Computed values

MgZn2As2 (space group P-3m1) / PET-OMat-S (machine-learned potential) / ΔEf: -0.31 eV atom⁻¹
Sc4ZrC4 (space group I4/m) / DFT (LDA) (remark: doubtful: it includes the strain energy of another functional's geometry) / ΔEf: -0.45 eV atom⁻¹
thortveitite-type scandium digermanate / optB86b-vdW (remark: doubtful: it includes the strain energy of another functional's geometry) / ΔEf: -2.73 eV atom⁻¹
Zr2Nb2AlGa (space group Cmcm) / DFT-r2SCAN / ΔEf: -0.43 eV atom⁻¹
MgYNi2Si2 (space group P-3m1) / SCAN / ΔEf: -0.68 eV atom⁻¹
Cs2PuBr3Cl3 (space group P1) / DFT-PBEsol / ΔEf: -1.89 eV atom⁻¹
TaSi5C6 (space group P3m1) / vdW-DF-cx (remark: doubtful: it includes the strain energy of another functional's geometry) / ΔEf: -0.14 eV atom⁻¹
Ti2NbGa (space group Fm-3m) / DFT-r2SCAN / ΔEf: -0.29 eV atom⁻¹
BaAuGa2Al (space group I-4m2) / MS2 (remark: doubtful: it includes the strain energy of another functional's geometry) / ΔEf: -0.49 eV atom⁻¹
RbNaZrF6 (space group P312) / DFT-PBEsol / ΔEf: -3.39 eV atom⁻¹
WTi2O6 (space group C2) / BLYP (remark: doubtful: it includes the strain energy of another functional's geometry) / ΔEf: -2.70 eV atom⁻¹
Ti2InS (space group R3m) / DFT-PBEsol / ΔEf: -0.90 eV atom⁻¹
Sc2AgSi2 (space group P4/mbm) / DFT (LDA) / ΔEf: -0.75 eV atom⁻¹
Rh5Sn (space group R32) / DFT (LDA) (remark: doubtful: it includes the strain energy of another functional's geometry) / ΔEf: -0.09 eV atom⁻¹
CaLaAgCu (space group F-43m) / DFT-HSE06 (remark: doubtful: it includes the strain energy of another functional's geometry) / ΔEf: -0.20 eV atom⁻¹
ZrAsP (space group P4/nmm) / DFT-PBEsol / ΔEf: -1.00 eV atom⁻¹